Computed values

crystal & symmetry & system & method & result \\
\hline
tetragonal Mg2YRu2 & I4/mmm, no. 139 & - & SevenNet-0 (machine-learned potential) & volume 21 Å³/atom \\
tetragonal LaYV2O8 & I-4, no. 82 & (100) plane strained biaxially by -2% & r2SCAN & lowest optical phonon at the zone centre (negative if imaginary) 115.6 cm⁻¹; mean electronic relative permittivity 4.618; long-wavelength refractive index (mean over directions) 2.149 \\
Li2Al & Cmcm & on the lattice of Li2Ga & PBEsol & lowest optical phonon at the zone centre (negative if imaginary) 118.1 cm⁻¹ \\
tetragonal CuIn4AlS8 & P-42m, no. 111 & - & PET-OMat-S (machine-learned potential) & elastic constant C44 25.44 GPa; Poisson's ratio (Hill average) 0.260; longitudinal speed of sound in a polycrystal 3.956 km/s; transverse speed of sound in a polycrystal 2.253 km/s; elastic Debye temperature 255.2 K \\